DFT results

We ran r²SCAN on Ag4SiS4 [C2] (remark: has imaginary modes; without LO-TO splitting) and found that its ω_max(Γ) is 495 cm-1. When SnHfTe4 [Cmc21] is calculated with r2SCAN+rVV10 (remark: without LO-TO splitting), the ω_max(Γ) is 207 cm-1.